Simulation summary

With DFT-r2SCAN, we obtain for an O atom (bonded to 3 In and 1 Ga; 3.46 Å from the defect) at interstitial H (charge -1; as H on metal; nearest metals In at 1.8 Å, In at 1.9 Å, In at 2.7 Å, In at 3.0 Å and Zn at 3.2 Å) in amorphous phase of In-Ga-Zn-O with 3:2:1 cation stoichiometry (remark: not checked against measurements; a learned potential made the glass; usually not the lowest form at this charge; without the cell's charged background, about 0.2 eV higher per unit of positive charge; with the core hole its sign may differ) an initial-state contribution to the O 1s binding energy shift from the average over O atoms in the defect-free film of -0.11 eV and an initial-state ΔBE(O 1s) vs. the same atom without the defect of -0.05 eV.

With DFT-r2SCAN, we obtain for an O atom (neighbours Ga at 1.83 Å (which has 5 O), Ga at 1.85 Å (5 O), In at 2.35 Å (7 O)) in amorphous phase of In-Ga-Zn-O with 1:4:1 cation stoichiometry (quenched structure 5, no defects) (remark: not checked against measurements; a learned potential made the glass) an initial-state contribution to the O 1s binding energy shift from the average over O atoms in the defect-free film of -0.82 eV.

Calculations on an O atom (neighbours Zn at 1.98 Å (which has 4 O), Zn at 2.01 Å (3 O), In at 2.14 Å (6 O), In at 2.15 Å (6 O); 2.64 Å from the defect) at an O vacancy holding one H (charge -1; as H on metal; the missing O was bonded to 4 Zn; nearest metals Zn at 1.7 Å, Zn at 1.7 Å, Zn at 1.9 Å, Zn at 2.3 Å and Zn at 3.2 Å) in amorphous indium-zinc oxide (1:2 In:Zn) with DFT-r2SCAN (remark: not checked against measurements; a learned potential made the glass; it may ionize in a larger cell; metals trap two of the electrons, and in HSE06 such forms are almost never as stable as charge +1; without the cell's charged background, about 0.2 eV higher per unit of positive charge; with the core hole its sign may differ) yield an initial-state contribution to the O 1s binding energy shift from the average over O atoms in the defect-free film of -0.14 eV and an initial-state ΔBE(O 1s) vs. the same atom without the defect of -0.31 eV.

Calculations on an O atom (neighbours Ga at 1.83 Å (which has 4 O), Ga at 1.95 Å (5 O), Zn at 2.14 Å (4 O), Zn at 2.37 Å (5 O); 2.97 Å from the defect) at an O vacancy (charge +2; the missing O was bonded to 2 Ga and 1 Zn; nearest metals Zn at 2.8 Å, Ga at 2.9 Å, Ga at 3.0 Å, Zn at 3.0 Å and Ga at 3.3 Å) in amorphous gallium-zinc oxide (1:2 Ga:Zn) with DFT-r2SCAN (remark: not checked against measurements; a learned potential made the glass; includes a lasting rearrangement of the glass; without the cell's charged background, about 0.2 eV higher per unit of positive charge; with the core hole its sign may differ) yield an initial-state contribution to the O 1s binding energy shift from the average over O atoms in the defect-free film of 0.40 eV and an initial-state ΔBE(O 1s) vs. the same atom without the defect of 0.54 eV.